Formula & Space group & Method & Remark & Formation energy [eV/atom] & experiment \\
\hline
LiAg2SbS4 & I-4 & MS2 & doubtful: it includes the strain energy of another functional's geometry & -0.37 & - \\
AuGaSe2 & P4_2/m, No. 84 & MACE-MPA-0+D3(BJ) (machine-learned potential) & - & -0.31 & - \\
Cu2In3 & P-3m1, No. 164 & PET-OMAD-S (machine-learned potential) & - & 0.04 & - \\
Ca2Hf3O8 & C2/m, No. 12 & MACE-MPA-0 (machine-learned potential) & - & -3.57 & - \\
CsBC & P6_3/mmc, No. 194 & HSE & doubtful: it includes the strain energy of another functional's geometry & 0.85 & - \\
RhPdZnAl & P4mm, No. 99 & r²SCAN & - & -0.83 & - \\
K2SF6 & Fm-3m, No. 225 & WC & - & -2.13 & - \\
WC-type TaC & - & OFR2 & - & -0.30 & TaC (Fm-3m): formation enthalpy = -34.6 kcal/mol (298 K) \\
Ti2HfZn3 & P4/mmm, No. 123 & HSE & doubtful: it includes the strain energy of another functional's geometry & -0.17 & - \\
Au6Ag & P4/mmm & r²SCAN & - & 0.02 & - \\
BaSn3O4 & P-62c & r²SCAN & - & -1.86 & - \\
SnGeSi4 & Imm2, No. 44 & GGA-PBEsol & - & 0.09 & - \\
Bi2SO6 & C2/c, No. 15 & AM05 & doubtful: it includes the strain energy of another functional's geometry & -1.37 & - \\
Ga2B2AsSb3 & R3m, No. 160 & HSE & - & 0.11 & - \\
Ca2Rh3As & R-3m, No. 166 & GGA-PBEsol & - & -0.67 & - \\
Ca2In4S7O & R3m & SevenNet-0+D3(BJ) (machine-learned potential) & - & -1.16 & - \\